First-principles data

| compound | system | functional | remark | ¹⁷O quadrupolar coupling constant C_Q [MHz] |
|---|---|---|---|---|
| amorphous InGaZnO4 | O atom (bonded to 2 In and 1 Ga; 2.93 Å from the defect) at an O vacancy (charge 0; the missing O was bonded to 1 In and 3 Ga; nearest metals Ga at 1.8 Å, Ga at 2.3 Å, Ga at 2.3 Å, In at 2.4 Å and Ga at 3.6 Å) | LAK on r²SCAN geometries | such values missed their lab check; a learned potential made the glass; it may ionize in a larger cell | 5.36 |